r2SCAN+rVV10 predicts that RbNa5I6 (C2/m) has a closest Na–I contact distance of 3.09 Å and a closest Rb–I contact distance of 3.48 Å.

r²SCAN predicts that B3 Mn1 V1 (No. 63) has a distance between nearest boron atoms of 1.72 Å, a closest Mn–B contact distance of 2.13 Å and a closest V–B contact distance of 2.28 Å.